First-principles data

According to ωB97M-V//ωB97X-D3(BJ), the gas-phase dissociative ionization e⁻ + Ru(allyl)Br(CO)3 → RuBr(CO)3⁺ + allyl + 2 e⁻ (remark: not checked against measurements) has a thermodynamic threshold (T = 0 K) of 10.56 eV.

According to ωB97M-V//ωB97X-D3(BJ), the gas-phase ion-pair formation e⁻ + SnMe2(NH2) → SnMe2⁺ + NH2⁻ + e⁻ (remark: not checked against measurements) has a thermodynamic threshold (T = 0 K) of 9.09 eV.

According to CCSD(T)//ωB97X-D3(BJ), the gas-phase dissociative electron attachment e⁻ + SiCpMe2 → SiCpMe + CH3⁻ (remark: not checked against measurements) has a thermodynamic threshold (T = 0 K) of 2.09 eV.

At the B2GP-PLYP-D3(BJ)//ωB97X-D3(BJ) level, the gas-phase dissociative ionization e⁻ + Fe(PF3)2 → Fe(PF3) + PF3⁺ + 2 e⁻ (remark: not checked against measurements; spin-contaminated; a ground state's spin is unsure) shows a thermodynamic threshold (T = 0 K) of 12.25 eV.

According to PBE0-D3(BJ)//ωB97X-D3(BJ), the gas-phase ion-pair formation e⁻ + HiPr-amd → (CH3)2CHNHC(CH3)NC(CH3)2⁺ + H⁻ + e⁻ (parent molecule: N,N'-diisopropylacetamidine) (remark: not checked against measurements) has a thermodynamic threshold (T = 0 K) of 7.73 eV.

According to r2SCAN-D4//ωB97X-D3(BJ), the gas-phase ion-pair formation e⁻ + GaH(OMe) → GaH⁺ + OCH3⁻ + e⁻ (remark: not checked against measurements) has a thermodynamic threshold (T = 0 K) of 9.36 eV.

At the B2GP-PLYP-D3(BJ)//ωB97X-D3(BJ) level, the gas-phase dissociative electron attachment e⁻ + SiH2Et2 → SiH2Et⁻ + C2H5 (remark: not checked against measurements) shows a thermodynamic threshold (T = 0 K) of 2.48 eV.

At the r2SCAN-D4//ωB97X-D3(BJ) level, the gas-phase dissociative ionization e⁻ + TeHMe → TeH + CH3⁺ + 2 e⁻ (remark: not checked against measurements) shows a thermodynamic threshold (T = 0 K) of 12.18 eV.

According to ωB97M-V//ωB97X-D3(BJ), the gas-phase dissociative ionization e⁻ + ZnCpCl → ZnCl⁺ + Cp + 2 e⁻ (remark: not checked against measurements) has a thermodynamic threshold (T = 0 K) of 11.80 eV.

According to PBE0-D3(BJ)//ωB97X-D3(BJ), the gas-phase DEA reaction WF3 + e⁻ → WF2 + F⁻ (remark: not checked against measurements; a ground state's spin is unsure) has a thermodynamic threshold (T = 0 K) of 2.20 eV.

According to PBE0-D3(BJ)//ωB97X-D3(BJ), the gas-phase dissociative ionization e⁻ + W(SiMe3)F5 → WF5⁺ + SiMe3 + 2 e⁻ (remark: not checked against measurements) has a thermodynamic threshold (T = 0 K) of 10.90 eV.

At the CCSD(T)//ωB97X-D3(BJ) level, the gas-phase dissociative electron attachment e⁻ + AlCl2(OEt) → AlCl(OEt) + Cl⁻ (remark: not checked against measurements) shows a thermodynamic threshold (T = 0 K) of 1.52 eV.

At the r2SCAN-D4//ωB97X-D3(BJ) level, the gas-phase ion-pair dissociation e⁻ + RhF(OH) → Rh(OH)⁺ + F⁻ + e⁻ (remark: not checked against measurements; a ground state's spin is unsure) shows a thermodynamic threshold (T = 0 K) of 9.49 eV.

According to ωB97M-V//ωB97X-D3(BJ), the gas-phase dissociative electron attachment e⁻ + Te(OH)(OEt) → Te(OH)⁻ + OEt (remark: not checked against measurements; a structure keeps a stray imaginary mode) has a thermodynamic threshold (T = 0 K) of 0.51 eV.

According to B2GP-PLYP-D3(BJ)//ωB97X-D3(BJ), the ionizing electron–AlCl(PH3) collision producing AlCl + PH3⁺ + 2e in the gas phase (remark: not checked against measurements) has a thermodynamic threshold (T = 0 K) of 9.81 eV.

According to B2GP-PLYP-D3(BJ)//ωB97X-D3(BJ), the gas-phase DEA reaction GaH2Cl + e⁻ → GaHCl + H⁻ (remark: not checked against measurements) has a thermodynamic threshold (T = 0 K) of 2.74 eV.

According to ωB97M-V//ωB97X-D3(BJ), the gas-phase dissociative ionization e⁻ + SiEt → Si⁺ + C2H5 + 2 e⁻ (remark: not checked against measurements) has a thermodynamic threshold (T = 0 K) of 10.73 eV.

According to B2GP-PLYP-D3(BJ)//ωB97X-D3(BJ), the gas-phase DEA reaction TaOI + e⁻ → TaO + I⁻ (remark: not checked against measurements; a ground state's spin is unsure) has a thermodynamic threshold (T = 0 K) of 0.09 eV.

According to r2SCAN-D4//ωB97X-D3(BJ), the gas-phase ion-pair formation e⁻ + CuCl(C2Me2) → CuCl⁻ + MeC≡CMe⁺ + e⁻ (C2Me2: 2-butyne) (remark: not checked against measurements) has a thermodynamic threshold (T = 0 K) of 9.56 eV.

According to PBE0-D3(BJ)//ωB97X-D3(BJ), the gas-phase dissociative electron attachment e⁻ + HSCH2CH2SH → CH2SH⁻ + CH2SH (parent molecule: 1,2-ethanedithiol) (remark: not checked against measurements) has a thermodynamic threshold (T = 0 K) of 2.71 eV.

At the r2SCAN-D4//ωB97X-D3(BJ) level, the gas-phase dissociative ionization e⁻ + SbCl3(NH3) → SbCl2(NH3) + Cl⁺ + 2 e⁻ (remark: not checked against measurements) shows a thermodynamic threshold (T = 0 K) of 16.51 eV.

According to B2GP-PLYP-D3(BJ)//ωB97X-D3(BJ), the gas-phase ion-pair formation e⁻ + Zn(OSiMe3)2 → Zn(OSiMe3)⁺ (rearranged) + OSiMe3⁻ + e⁻ (remark: not checked against measurements) has a thermodynamic threshold (T = 0 K) of 7.60 eV.

At the PBE0-D3(BJ)//ωB97X-D3(BJ) level, the gas-phase electron-impact dissociative ionization NbF2Cl2 + e⁻ → Cl⁺ + NbF2Cl + 2e⁻ (remark: not checked against measurements) shows a thermodynamic threshold (T = 0 K) of 17.06 eV.

At the B2GP-PLYP-D3(BJ)//ωB97X-D3(BJ) level, the gas-phase dissociative electron attachment e⁻ + MnF3 → MnF2⁻ + F (remark: not checked against measurements; spin-contaminated) shows a thermodynamic threshold (T = 0 K) of 1.99 eV.